{"compound": "InGaAl8As4P6", "space_group": "Pm", "method": "WC", "remark": "doubtful", "electron effective mass m* [mₑ]": 0.33}
{"compound": "HgZnS₂", "space_group": "R3m", "method": "AM05", "electron effective mass m* [mₑ]": 0.08}